Simulation summary

Crystal	Space group	Case	Functional	Remark	Result	measured
monoclinic Sc<sub>4</sub>GeO<sub>8</sub>	#12	-	rigid-ion Morse (force field)	-	volume 13.0 Å³/atom	-
trigonal InSiS<sub>3</sub>	#162	+0.5% (0001) biaxial strain	r2SCAN+D4	-	energy relative to the unstrained cell 0.557 meV/atom; mean in-plane stress, positive in tension 0.805 GPa	-
orthorhombic hafnium tungsten zirconium carbide HfWZr<sub>2</sub>C<sub>4</sub>	#47	-	optPBE-vdW	-	volume 12.3 Å³/atom	-
trigonal Ta<sub>4</sub>CN	#164	-	DFT (r2SCAN)	-	phonon-limited resistivity at 300 K 17.5 μΩ cm	-
tetragonal Ga<sub>2</sub>CS	#122	-	DFT-LDA	-	formation energy -0.27 eV/atom	-
monoclinic Ag<sub>2</sub>Pd<sub>2</sub>Ni intermetallic	#10	-	DFT (r2SCAN)	-	net magnetic moment 0.22 μB/atom	-
tetragonal rubidium sodium lithium selenide RbNaLi<sub>2</sub>Se<sub>2</sub>	#99	using the RbNaLi<sub>2</sub>S<sub>2</sub> cell parameters	AM05	-	calculated band gap 2.17 eV	-
tetragonal vanadium selenide V<sub>2</sub>Se	#129	using the Ta<sub>2</sub>Se cell parameters	rVV10	without LO-TO splitting	highest zone-center phonon frequency 305 cm-1	-
rhombohedral scandium iodide ScI<sub>3</sub>	#148	+1.5% (0001) biaxial strain	rVV10	-	lowest optical phonon at the zone centre (negative if imaginary) 43.04 cm⁻¹	-
cubic hafnium oxide Hf<sub>4</sub>O	#221	-	MACE-MPA-0 (machine-learned potential)	-	lowest optical phonon at the zone centre (negative if imaginary) 79.94 cm⁻¹	-
rhombohedral hafnium zirconium vanadium nitride HfZrVN<sub>2</sub>	#160	-	hybrid DFT (HSE06)	-	calculated band gap 0.00 eV	-
tetragonal PdCo<sub>8</sub> intermetallic	#139	-	r2SCAN+rVV10	-	net magnetic moment 1.69 μB/atom	-
monoclinic molybdenum arsenide MoAs<sub>2</sub>	#12	-	DFT (PBEsol)	-	lowest optical phonon at the zone centre (negative if imaginary) 138.7 cm⁻¹	-
cubic PtRu<sub>3</sub> intermetallic	#221	using the PtCu<sub>3</sub> cell parameters	DFT (PBEsol)	-	electron-phonon coupling constant λ 0.418; electrons' mean free path at 300 K 9.092 nm	-
Ga2AlAs3	F222	-	optB88-vdW	-	density of states within about 0.4 eV of the Fermi level 0.342 states/eV per atom	-
orthorhombic Ta<sub>3</sub>Rh<sub>5</sub> intermetallic	#65	+0.8% (001) biaxial strain	hybrid DFT (HSE06)	without LO-TO splitting	highest zone-center phonon frequency 215 cm-1	-
orthorhombic barium palladium platinum oxide BaPdPt<sub>2</sub>O<sub>6</sub>	#65	-	DFT (r2SCAN)	-	formation energy -1.08 eV/atom	-
orthorhombic BaSr<sub>5</sub>Si<sub>2</sub>O<sub>10</sub>	#42	-	DFT (PBEsol)	-	static dielectric constant 32.4	-
orthorhombic ScZnGaAl intermetallic	#47	-	DFT (PBEsol)	-	volume 16.3 Å³/atom	-
triclinic Ag<sub>4</sub>Ta<sub>2</sub>AsPO<sub>12</sub>	#1	-	DFT (r2SCAN)	-	volume 14.0 Å³/atom	-
hexagonal Rb<sub>3</sub>AsO<sub>4</sub>	#173	-	hybrid DFT (HSE06)	-	formation energy -1.67 eV/atom	Rb3AsO4 (phase not stated): formation enthalpy = -1669 kJ/mol (single crystal, 298.15 K)
triclinic CaTlSbBr<sub>3</sub>Cl<sub>3</sub>	#1	-	PET-OMAD-S (machine-learned potential)	-	transverse speed of sound in a polycrystal 1.137 km/s; elastic Debye temperature 118.0 K	-
B2AsSb	R3m	-	DFT (PBEsol)	-	volume 15.8 Å³/atom	-
monoclinic lanthanum chromium molybdenum oxide La<sub>2</sub>CrMoO<sub>8</sub>	#5	+3% uniaxial strain parallel to [001]	SevenNet-0 (machine-learned potential)	without LO-TO splitting	highest zone-center phonon frequency 796 cm-1	-